Computed values

Cs2AuNb2Cl5 (I4/mmm) / r2SCAN+rVV10 / heat of formation: -1.3 eV atom⁻¹
Mg2Rh4Sn3 (R-3m) / DFT (r2SCAN) / heat of formation: -0.6 eV atom⁻¹
BaSn2IF5 (Pmma) / r2SCAN+rVV10 / heat of formation: -2.8 eV atom⁻¹
SrYRu3Si3 (P4/nmm) / DFT (r2SCAN) / heat of formation: -0.8 eV atom⁻¹